{"compound": "K4Li2WNiAs4", "space_group": "I222", "method": "r2SCAN+rVV10", "average volume per atom [Å³ per atom]": 23}
{"compound": "ZnTiN2 (zinc titanium nitride)", "space_group": "P-4m2", "system": "temperature: 300, grain: 20", "method": "Boltzmann equation in PET-MAD, on a structure that the potential relaxed and DFT didn't", "average lattice thermal conductivity at room temperature for a grain size of 20 nm (BTE, machine-learning potential) [W m⁻¹ K⁻¹]": 9.98}
{"compound": "Mg3Al4C4S", "space_group": "P63/mmc", "method": "HISS", "calculated electronic band gap at the HISS level [eV]": 2.94, "calculated difference between the lowest direct and fundamental band gaps (E_dir − Eg) in HISS [eV]": 1.14}
{"compound": "MgMo2O7 (magnesium dimolybdate)", "space_group": "Pa-3", "method": "r2SCAN", "heat of formation [eV per atom]": -2.3}
{"compound": "HfZrTa2O9 (hafnium zirconium tantalum oxide)", "space_group": "C2/m", "method": "Boltzmann equation in the hybrid HSE06", "off-diagonal fraction κOD/κL at room temperature from phonon Boltzmann transport at the HSE06 level [%]": 17.14, "lattice thermal conductivity anisotropy κ_max/κ_min at room temperature (HSE06)": 2.6, "HSE06 lattice thermal conductivity along the least conductive direction at room temperature [W m⁻¹ K⁻¹]": 2.55, "HSE06 average phonon linewidth-to-frequency ratio at room temperature [%]": 2.9, "average κL at room temperature (HSE06, BTE) [W m⁻¹ K⁻¹]": 4.25}
{"compound": "GaGe2Si4As", "space_group": "R3m", "system": "temperature: 300", "method": "r2SCAN", "κL along c at room temperature (r2SCAN-BTE) [W m⁻¹ K⁻¹]": 35.73}
{"compound": "Ca8Mg2NiPt intermetallic", "space_group": "Imm2", "method": "r2SCAN", "shear modulus G [GPa]": 12, "Young modulus [GPa]": 33}
{"compound": "VWSi4N8", "space_group": "Pmma", "method": "r2SCAN", "magnetic moment [Bohr magnetons per atom]": 0.0}
{"compound": "Sc6SeS5", "space_group": "P-3m1", "method": "isotropic Eliashberg theory in r2SCAN", "superconducting transition temperature from isotropic Eliashberg theory [K]": 3.2}
{"compound": "Nb12GaGe3 (niobium gallium germanide)", "space_group": "Fm-3", "system": "(210) slab", "method": "r2SCAN", "surface energy σ [J/m²]": 2.1}
{"compound": "RbK3Ta4O12 (rubidium potassium tantalum oxide)", "space_group": "P4/mmm", "method": "r2SCAN", "optical dielectric constant calculated with r2SCAN": 4.87}
{"compound": "α-calcium silicon nitride(001)", "method": "r2SCAN", "ionization potential (IP) [eV]": 4.4}